DFT results

Compound; Symmetry; System; Method; Calculated bandgap [eV]
ZrTaCoSi2; I-4m2; biaxial ε_∥ = -1%, (001) plane; PBE; 0.00
MgHfO3; P4mm; on the lattice of MgTiO3; PBE+D3(BJ); 2.16